Crystal	Space group	Method	Unsigned on-site spin magnetic moment (Pu, w/ SOC) [Bohr magnetons]	Total spin moment (SOC included) [μB per formula unit]
monoclinic PuPb$_{2}$I$_{6}$	C2/m	r2SCAN+rVV10	5.30	5.61